Formula  Space group  System  Theory  Density of states within about 0.4 eV of the Fermi level [states/eV per atom]
Hf₄AuC₂S  P-6m2  substitutional N impurity at the C site (N_C), 1 out of 8  r2SCAN meta-GGA  0.410
Ru₄Rh  P-3m1  substitutional Au impurity at the Ru site (Au_Ru) (site 4 of 4), 12.5% Au doping  rev-vdW-DF2  0.952